Mn4Pd3Fe (P4/mmm)
functional: hybrid DFT (HSE06)
magnetization M: 2.65 μB per atom

BaMo2O4 (I41/amd), on the lattice of CaMo2O4
functional: rSCAN
magnetization M: 0.00 μB per atom

V2CN (P3m1), using the Ta2CN cell parameters
functional: AM05
magnetization M: 0.40 μB per atom

Sr2MnSnO6 (I4/m), (001) in-plane biaxial strain of -1.2%
functional: DFT (r2SCAN)
magnetization M: 0.30 μB per atom

Cu2CoCrO4 (C2/m), +2.4% biaxial strain in the (001) plane, other dimensions held
functional: hybrid DFT (HSE06)
magnetization M: 0.00 μB per atom

Ni2AuAg3 (P4/mmm)
functional: optB86b-vdW+SOC
magnetization M: 0.07 μB per atom

FeRhSi2 (P4/mmm)
functional: DFT (r2SCAN)
magnetization M: 0.30 μB per atom

Hf2Mn3Ir (R-3m), (11-20) in-plane biaxial strain of -3%
functional: DFT-PBEsol
remark: not the ground state; doubtful
magnetization M: 0.23 μB per atom

La2TiInO6 (R-3)
functional: LDA+U
magnetization M: 0.10 μB per atom

TiPt2Se4Te2 (P-3m1), under uniaxial strain of +1% in the [11-20] direction
functional: v2-sregTM
magnetization M: 0.03 μB per atom

CoPt2Ni (P2/m), (001) in-plane biaxial strain of -1.2%
functional: WC
magnetization M: 0.80 μB per atom

ThCr2Si2-type LaCo2P2 (I4/mmm), at 2 GPa
functional: MN15-L
magnetization M: 0.50 μB per atom
measured: LaCo2P2 (tetragonal, I4/mmm) at ambient pressure: saturation moment per atom = 0.156 μB (magnetic measurement)